First-principles data

Compound, Space group, Case, Functional, Remark, Result, measured
MgInI3, Cmcm, -, r2SCAN+rVV10, -, volume 35.0 Å³/atom, -
NaInSi2O6, C2/c, "neutral O vacancy, O-rich", DFT-r2SCAN, -, formation energy 5.25 eV, -
Hf2ZrAs, Cmcm, -, DFT-r2SCAN, -, formation energy -0.76 eV/atom, -
Ba2TaN3, C2/c, -, DD-RSH-CAM with spin-orbit coupling, -, calculated excess of the least direct gap over the band gap by DD-RSH-CAM 0.01 eV, -
CaHf2N3, Pnma, (101) surface, DFT-r2SCAN, -, work function 1.39 eV, -
VRh, Cmmm, -, DFT-r2SCAN, -, calculated band gap 0.00 eV, -
CuZn2GaTe4, I-42m, -, HSEsol, -, volume 27.3 Å³/atom, -
Ti5N4, P-3m1, (10-12) surface, DFT-r2SCAN, -, work function 3.05 eV, -
Zr2AlN MAX phase, -, Ni_i, DFT-r2SCAN, -, binding energy of one added Ni atom 0.72 eV; volume that one added Ni atom takes up 4.7 Å³; change of the cell's net moment with one Ni atom added 0.00 μB, -
LiSrAlF6 (LiSAF), -, (10-10) facet, band alignment in G0W0 (on r2SCAN's bands), -, ionisation energy by G0W0 12.49 eV; electron affinity by G0W0 -0.17 eV, -
Sr3(AsO4)2, R-3m, "(0001) facet, atoms: as cut", DFT-r2SCAN, -, semilocal ionisation energy 3.85 eV; semilocal electron affinity -1.20 eV, -
Zr2MoSi2, P4/mbm, (201) facet, DFT-r2SCAN, -, work function 4.26 eV, -
Ba15CuHf16O48, I4mm, -, r2SCAN0, -, calculated band gap 5.18 eV, -
Nb3W5, R-3m, (01-12) facet, DFT-r2SCAN, -, work function 4.63 eV, -
Hf2CuGa3, Cm, -, DFT-r2SCAN, -, bulk modulus 135 GPa, -
WO3, P4/nmm, -, DD-r2SCANH with spin-orbit coupling, -, excess of the least direct gap over the band gap by DD-r2SCANH 0.00 eV, -
MgS, F-43m, -, DFT-r2SCAN, -, density 2.07 g/cm³; energy above competing phases 29 meV/atom; cohesive energy 3.97 eV/atom, "MgS (Fm-3m): cohesive energy 185 kcal/mol, or 4.01 eV per atom (six-coordinate structure); MgS (cubic, Fm-3m): density 2.68 g/cm³ (theoretical density)"
Ru2Pt3, I4/mmm, (001) facet, DFT-r2SCAN, -, surface energy 1.91 J/m2, -
Ta2ZnGa5, P-4m2, -, DFT-r2SCAN, -, calculated band gap 0.00 eV, -
Zr2CdTl, Cmmm, -, DFT-r2SCAN, 64% if the elements aren't told apart, share of the equilibrium shape on its main form of face 32 %, -
Cu4O3, I41/amd, -, DFT-r2SCAN, -, magnetic moment 0.00 μB/atom, -
KInTe2, I4/mcm, -, DD-r2SCANH with spin-orbit coupling, -, calculated band gap 1.91 eV, -
Cu2PS4, I-4, -, DFT-r2SCAN, -, density 3.67 g/cm³; energy above competing phases 16 meV/atom; cohesive energy 3.59 eV/atom; states at Fermi level 0.63 per eV per atom, -
LiSrBS3, Pnma, -, "the study of doping limits (r2SCAN, against HSE06's band edges)", -, n-type doping limit below the conduction-band bottom 1.29 eV; p-type doping limit above the valence-band top 0.80 eV; higher doping limit 1.29 eV, -
NaSc4S5, R-3m, -, DFT-r2SCAN, -, bulk modulus 79 GPa, -
eta-Hf3N2, R-3m, (01-15) surface, RPBE, -, adsorption energy of H by RPBE -1.219 eV, -
InSnSb, P3m1, -, r2SCAN+rVV10, -, calculated band gap 0.00 eV, -
TiRh8, I4/mmm, -, DFT-r2SCAN, -, formation energy -0.27 eV/atom, -
SrCu9Si2, I41/amd, (211) facet, DFT-r2SCAN, -, surface energy 1.41 J/m2, -
PdSbO4, I41md, -, DFT-r2SCAN, -, density 6.99 g/cm³; energy above competing phases -4 meV/atom; cohesive energy 4.05 eV/atom; states at Fermi level 0.12 per eV per atom, -
Ag15CuCd8Si8S32, P1, -, r2SCANh, -, volume 22.1 Å³/atom, -
Na2HfS3, C2/m, -, G0W0@r2SCAN, -, "calculated excess of the least direct gap over the band gap by G0W0, before the exciton 0.15 eV", -